Simulation summary

ZnHfN₂ (space group I4₁/amd) / HSE12s / calculated lowest direct band-gap energy E_dir 2.906 eV
WMo3Te8 (space group Imm2), +3% biaxial strain in the (010) plane, other dimensions held / r2SCAN+rVV10 / average nearest-neighbor distance 2.744 Å / shortest Mo–neighbor distance in the first coordination shell 2.744 Å / largest Mo–ligand distance in the first coordination shell 2.748 Å